Calculated properties

Interstitial Ti in 4H-SiC [P63mc] (4H polytype, charge 0, spin 1, about Cs symmetry) was studied in DFT-HSE06 (remark: the ground state is unsure), where its total carbon spin population equals 0.51 electrons, its total silicon spin population equals 0.48 electrons and its total titanium spin population equals 1.02 electrons.
An oxygen substitutional in carbon (C) [Fd-3m] (charge -1, spin 1/2, about Cs symmetry) was studied in DD-PBE0 on HSE06 geometries, where its total carbon spin population equals 0.90 electrons and its total oxygen spin population equals 0.10 electrons.